Simulation summary

HSE06 run on Ba8HfW16O51(TeO3)7 in Cm finished: calculated energy band gap = 4.11 eV
GW (G₀W₀@HSE06) run on Cd2Sn2SbAs3 in C2, start: HSE06 finished: calculated energy band gap = 0.18 eV
DD-r²SCANH with spin-orbit coupling run on BaYCuTe3 in Cmcm finished: calculated energy band gap = 1.15 eV
HSE06 run on CaTiO3 in R-3 finished: calculated energy band gap = 5.47 eV; vs experimental value: CaTiO3 (perovskite): band gap 3.5 eV (approximate value)
r²SCAN+rVV10 run on PrRh2Zn9 in I41/amd (remark: 4f levels left out) finished: calculated energy band gap = 0.00 eV
HSE06 run on Ba4Ti3O10 in Fmm2 finished: calculated energy band gap = 3.84 eV
HSEsol run on MgZnSi2As4 in I-4 finished: calculated energy band gap = 1.70 eV
r²SCAN+rVV10 run on Li4CuAgGe2 in I-42d finished: calculated energy band gap = 0.00 eV
r²SCAN run on TbAu2Al2 in P4/nmm (remark: 4f levels left out) finished: calculated energy band gap = 0.00 eV
an optimally tuned hybrid run on β-Li2BeSiO4 finished: calculated energy band gap = 10.06 eV
HSE06 run on Cd2Ta2O7 in C2/m finished: calculated energy band gap = 4.83 eV; vs experimental value: Cd2Ta2O7 (Fd-3m): band gap 3.35 eV
HSE06 run on Rb2TeCl4 in I4/mmm finished: calculated energy band gap = 3.06 eV